Computed values

wurtzite Al$_{0.67}$Sc$_{0.33}$N doped with 16.7% Y on the cation sites, (0001) film at +3% biaxial strain, one quasi-random Al24Sc16Y8N48 cell, single domain
functional: DFT-PBEsol
remark: not checked against measurements
C$_{11}$: 231 GPa
C$_{12}$: 140 GPa
C$_{13}$: 117 GPa
C$_{33}$: 117 GPa
C$_{44}$: 115 GPa

wurtzite GaN doped with 6.25% B on the cation sites, stress-free, one quasi-random Ga45B3N48 cell, single domain
functional: DFT-PBEsol
remark: not checked against measurements
C$_{11}$: 359 GPa
C$_{12}$: 130 GPa
C$_{13}$: 96 GPa
C$_{33}$: 397 GPa
C$_{44}$: 97 GPa

polar orthorhombic (Pca21) HfO2 with Mn on 9.38% of the cation sites and compensating vacancies on 4.69% of the O sites, stress-free, one quasi-random Hf29Mn3O61 cell, single domain, axis 1 the long one and 3 along the polarization as counted from fluorite
functional: DFT-r2SCAN
remark: not checked against measurements; the polar phase is strongly distorted
C$_{11}$: 308 GPa
C$_{22}$: 385 GPa
C$_{33}$: 394 GPa
C$_{23}$: 125 GPa
C$_{13}$: 89 GPa
C$_{12}$: 118 GPa

polar Pca2₁ HfO$_2$ containing Y on 6.25% of cation sites together with compensating O-site vacancies on 1.56% of O sites, (111) film at -2% biaxial strain, one quasi-random Hf30Y2O63 cell, single domain, axis 1 the long one and 3 along the polarization as counted from fluorite
functional: DFT (LDA)
remark: not checked against measurements
C$_{11}$: 443 GPa
C$_{22}$: 414 GPa
C$_{33}$: 398 GPa
C$_{23}$: 148 GPa
C$_{13}$: 158 GPa
C$_{12}$: 195 GPa

wurtzite AlN with Si on 4.17% of the cation sites and C on 4.17% of the anion sites, stress-free, one quasi-random Al46Si2C2N46 cell, single domain
functional: DFT-r2SCAN
remark: not checked against measurements
C$_{11}$: 408 GPa
C$_{12}$: 137 GPa
C$_{13}$: 104 GPa
C$_{33}$: 384 GPa
C$_{44}$: 124 GPa

wurtzite GaN doped with 20.8% Sc on the cation sites, stress-free, one quasi-random Ga38Sc10N48 cell, single domain
functional: DFT-r2SCAN
remark: not checked against measurements
C$_{11}$: 308 GPa
C$_{12}$: 136 GPa
C$_{13}$: 114 GPa
C$_{33}$: 292 GPa
C$_{44}$: 82 GPa

polar orthorhombic (Pca21) Hf0.5Zr0.5O2 with Sc on 6.25% of the cation sites and compensating vacancies on 1.56% of the O sites, (001) film at -3% biaxial strain, one quasi-random Hf15Zr15Sc2O63 cell, single domain, axis 1 the long one and 3 along the polarization as counted from fluorite
functional: r²SCAN+rVV10
remark: not checked against measurements
C$_{11}$: 465 GPa
C$_{22}$: 401 GPa
C$_{33}$: 439 GPa
C$_{23}$: 165 GPa
C$_{13}$: 149 GPa
C$_{12}$: 225 GPa

wurtzite AlN with 4.17% Be on the cation sublattice and 4.17% O on the anion sublattice, stress-free, one quasi-random Al46Be2N46O2 cell, single domain
functional: DFT (LDA)
remark: not checked against measurements
C$_{11}$: 379 GPa
C$_{12}$: 135 GPa
C$_{13}$: 109 GPa
C$_{33}$: 365 GPa
C$_{44}$: 113 GPa

o-Hf$_{0.25}$Zr$_{0.75}$O$_2$ (Pca2₁, polar) with 3.12% of O sites vacant and uncompensated, stress-free, one quasi-random Zr24Hf8O62 cell, single domain, axis 1 the long one and 3 along the polarization as counted from fluorite
functional: DFT-PBEsol
remark: not checked against measurements
C$_{11}$: 365 GPa
C$_{22}$: 363 GPa
C$_{33}$: 332 GPa
C$_{23}$: 119 GPa
C$_{13}$: 112 GPa
C$_{12}$: 149 GPa

polar orthorhombic (Pca21) HfO2 with Ti on 6.25% of the cation sites, (001) film at -1% biaxial strain, one quasi-random Hf30Ti2O64 cell, single domain, axis 1 the long one and 3 along the polarization as counted from fluorite
functional: DFT-PBEsol
remark: not checked against measurements
C$_{11}$: 417 GPa
C$_{22}$: 401 GPa
C$_{33}$: 402 GPa
C$_{23}$: 138 GPa
C$_{13}$: 125 GPa
C$_{12}$: 170 GPa

wurtzite Al$_{0.67}$Sc$_{0.33}$N co-doped with 4.17% C and 4.17% O on the anion sublattice, stress-free, one quasi-random Al32Sc16C2N44O2 cell, single domain
functional: DFT-HSE06
remark: not checked against measurements
C$_{11}$: 313 GPa
C$_{12}$: 154 GPa
C$_{13}$: 130 GPa
C$_{33}$: 208 GPa
C$_{44}$: 107 GPa

orthorhombic Pca2_1 HfO$_2$:Zr with Zr on 75% of cation sites and the dopants put into adjacent cation planes in turn, the planes normal to the polar phase's c axis, stress-free, Zr24Hf8O64 cell, single domain, axis 1 the long one and 3 along the polarization as counted from fluorite
functional: DFT (LDA)
remark: not checked against measurements
C$_{11}$: 412 GPa
C$_{22}$: 401 GPa
C$_{33}$: 381 GPa
C$_{23}$: 135 GPa
C$_{13}$: 131 GPa
C$_{12}$: 169 GPa

wurtzite GaN with a Sc cation site fraction of 16.7% and every dopant column along c fully occupied, stress-free, Ga40Sc8N48 cell, single domain
functional: DFT-r2SCAN
remark: not checked against measurements
C$_{11}$: 317 GPa
C$_{12}$: 139 GPa
C$_{13}$: 110 GPa
C$_{33}$: 318 GPa
C$_{44}$: 87 GPa

polar Pca2₁ HfO$_2$ containing Yb on 12.5% of cation sites together with compensating O-site vacancies on 3.12% of O sites, stress-free, one quasi-random Hf28Yb4O62 cell, single domain, axis 1 the long one and 3 along the polarization as counted from fluorite
functional: DFT-HSE06
remark: not checked against measurements
C$_{11}$: 335 GPa
C$_{22}$: 394 GPa
C$_{33}$: 397 GPa
C$_{23}$: 131 GPa
C$_{13}$: 104 GPa
C$_{12}$: 137 GPa

wurtzite Al0.83Sc0.17N with La on 2.08% of the cation sites, stress-free, one quasi-random Al39Sc8LaN48 cell, single domain
functional: DFT-PBEsol
remark: not checked against measurements
C$_{11}$: 314 GPa
C$_{12}$: 139 GPa
C$_{13}$: 122 GPa
C$_{33}$: 255 GPa
C$_{44}$: 93 GPa

wurtzite AlN doped with 41.7% Sc on the cation sites, (0001) film at -1% biaxial strain, one quasi-random Al28Sc20N48 cell, single domain
functional: DFT-PBEsol
remark: not checked against measurements
C$_{11}$: 288 GPa
C$_{12}$: 153 GPa
C$_{13}$: 138 GPa
C$_{33}$: 170 GPa
C$_{44}$: 90 GPa